Simulation summary

With r²SCAN, we obtain for diffusion of interstitial molybdenum in sinoite (disilicon dinitride oxide) (path: the lowest for long-range travel along one line, charge +2) (remark: a rival form or path lies close; the supercell may bias an open shell's anisotropy; not checked against measurements) a lowest principal value of the saddle's elastic dipole less the ground state's orientation average (positive if it expands the crystal) of -3.9 eV, a middle principal value of the saddle's elastic dipole less the ground state's orientation average (positive if it expands the crystal) of 0.5 eV and a highest principal value of the saddle's elastic dipole less the ground state's orientation average (positive if it expands the crystal) of 2.4 eV.